4H-polytype SiC(000-1) otherwise covered by H, reaction N2(g) → N2* (addition to dangling bonds; one N atom bonds to each site) at two neighbouring top atoms (bare C and bare C), 0.98 nm² surface cell by r²SCAN+rVV10 => length of the shorter of the two newly formed N–C bonds in the product 1.55 Å, interatomic distance of the longer of the two new N-C bonds after the reaction 1.55 Å